KNaNi2F6 in Fm-3m
functional: r2SCAN+U
mass per unit volume: 3.86 g/cm³
ΔE vs. competing phases: 37 meV atom⁻¹

ZrB6 in Pm-3m
functional: r²SCAN
mass per unit volume: 3.86 g/cm³
ΔE vs. competing phases: 383 meV atom⁻¹
E_coh per atom: 6.19 eV atom⁻¹

Li3PtBi in R3m
functional: r²SCAN
mass per unit volume: 8.22 g/cm³
ΔE vs. competing phases: 82 meV atom⁻¹
E_coh per atom: 3.06 eV atom⁻¹
density of states at the Fermi level: 0.25 per eV per atom

AgNiFeF6 in P4/nmm
functional: r2SCAN+U
mass per unit volume: 4.62 g/cm³
ΔE vs. competing phases: 46 meV atom⁻¹